Computed values

With r²SCAN on HSE06 geometries, we obtain for an Au–Ge defect pair (Au_Si–Ge_Si) in diamond cubic Si [No. 227] (charge +1, spin 1, about Cs symmetry, nucleus: Si with 4 Si at 2.35 to 2.36 Å, 5.95 Å from the atom with the most spin, mean of 2 alike) (remark: the ground state is unsure; the isotropic part lacks core polarization) an isotropic ²⁹Si hyperfine parameter A_iso of -11.3 MHz and an axial component b of the ²⁹Si hyperfine tensor (A∥ = a + 2b) of -2.42 MHz. With PBEsol on HSE06 geometries, we obtain for a Cl–P defect pair (Cl_C–P_Si) in 4H-SiC [No. 186] (4H polytype, charge +1, spin 1/2, on the hexagonal site of C and the hexagonal site of Si, about Cs symmetry, nucleus: Si with 3 C at 1.83 Å and 1 Cl at 2.46 Å, with the most spin) (remark: the isotropic part lacks core polarization) an isotropic ²⁹Si hyperfine parameter A_iso of -73.5 MHz and an axial component b of the ²⁹Si hyperfine tensor (A∥ = a + 2b) of -35.0 MHz. Calculations on a Nb–Si defect pair (Nb_Hf–Si_Hf) in baddeleyite-type HfO2 (charge 0, spin 1/2, about C1 symmetry, nucleus: Si with 4 O at 1.64 to 1.72 Å, part of the defect, 3.81 Å from the atom with the most spin) with r²SCAN on HSE06 geometries (remark: the isotropic part lacks core polarization) yield an isotropic ²⁹Si hyperfine parameter A_iso of -2.10 MHz and an axial component b of the ²⁹Si hyperfine tensor (A∥ = a + 2b) of -0.32 MHz. Calculations on a Si–H defect pair (Si_Ge–H_i) in diamond-cubic Ge (at the measured lattice, charge 0, spin 1/2, about C3v symmetry, nucleus: Si with 1 H at 1.59 Å and 3 Ge at 2.37 to 2.38 Å, part of the defect, 3.32 Å from the atom with the most spin) with DD-PBE0 on HSE06 geometries (remark: this charge is never the stable one; probably depends on the cell's size; the isotropic part lacks core polarization) yield an isotropic ²⁹Si hyperfine parameter A_iso of -82.4 MHz and an axial component b of the ²⁹Si hyperfine tensor (A∥ = a + 2b) of -11.3 MHz. Calculations on an Al–Ti defect pair (Al_Si–Ti_Si) in β-Si3N4 (charge 0, spin 1/2, about C1 symmetry, nucleus: Si with 4 N at 1.73 to 1.74 Å, 3.34 Å from the atom with the most spin) with DD-PBE0 on HSE06 geometries (remark: the isotropic part lacks core polarization) yield an isotropic ²⁹Si hyperfine parameter A_iso of 5.23 MHz and an axial component b of the ²⁹Si hyperfine tensor (A∥ = a + 2b) of -0.52 MHz. Calculations on substitutional Bi on the Si site in quartz (SiO2) [No. 154] (charge 0, spin 1/2, about C1 symmetry, nucleus: Si with 4 O at 1.59 to 1.63 Å, 1.62 Å from the atom with the most spin) with r²SCAN on HSE06 geometries (remark: the isotropic part lacks core polarization) yield an isotropic ²⁹Si hyperfine parameter A_iso of 8.77 MHz and an axial component b of the ²⁹Si hyperfine tensor (A∥ = a + 2b) of -1.16 MHz. With DD-PBE0 on HSE06 geometries, we obtain for substitutional Mn on the Si site in sinoite (Si2N2O) (charge -2, spin 5/2, about C1 symmetry, nucleus: Si with 1 O at 1.56 Å and 3 N at 1.75 Å, 3.13 Å from the atom with the most spin) (remark: the isotropic part lacks core polarization) an isotropic ²⁹Si hyperfine parameter A_iso of -4.62 MHz and an axial component b of the ²⁹Si hyperfine tensor (A∥ = a + 2b) of -0.52 MHz. With PBEsol on HSE06 geometries, we obtain for Ti on Hf's site next to a vacancy of Si in HfSiO4 [I41/amd] (charge -1, spin 1/2, about C2v symmetry, nucleus: Si with 4 O at 1.62 to 1.64 Å, 3.36 Å from the atom with the most spin, mean of 2 alike) (remark: the isotropic part lacks core polarization) an isotropic ²⁹Si hyperfine parameter A_iso of 0.39 MHz and an axial component b of the ²⁹Si hyperfine tensor (A∥ = a + 2b) of -0.36 MHz. Calculations on substitutional Pt on the Si site in zinc-blende Si0.5Ge0.5 (an ordered alloy, charge +1, spin 1/2, about C3v symmetry, nucleus: Si with 4 Ge at 2.40 Å, 7.8 Å from the atom with the most spin, mean of 3 alike) with r²SCAN on HSE06 geometries (remark: sensitive to the k-mesh; the isotropic part lacks core polarization) yield an isotropic ²⁹Si hyperfine parameter A_iso of -7.56 MHz and an axial component b of the ²⁹Si hyperfine tensor (A∥ = a + 2b) of -1.64 MHz. Calculations on N on O's site next to Si on Zr's site in monoclinic ZrO2 [P21/c] (charge 0, spin 1/2, on the O site with 4 Zr at a mean 2.21 Å, about C1 symmetry, nucleus: Si with 3 O at 1.65 to 1.70 Å and 1 N at 1.77 Å, part of the defect, 1.77 Å from the atom with the most spin) with r²SCAN on HSE06 geometries (remark: this charge is never the stable one; the isotropic part lacks core polarization) yield an isotropic ²⁹Si hyperfine parameter A_iso of 39.7 MHz and an axial component b of the ²⁹Si hyperfine tensor (A∥ = a + 2b) of 0.90 MHz.